DFT results

Crystal & Symmetry & Case & Functional & Density of states within about 0.4 eV of the Fermi level [states/eV per atom] \\
\hline
rock-salt ScN & Fm-3m & point defect Ta_{Sc}, substituted fraction x = 1/16 & DFT-PBE & 0.113 \\
Si2CGe & R3m & point defect Al_{Si} (next to 1 Ge and 3 Si), substituted fraction x = 1/14 & DFT-r2SCAN & 0.130 \\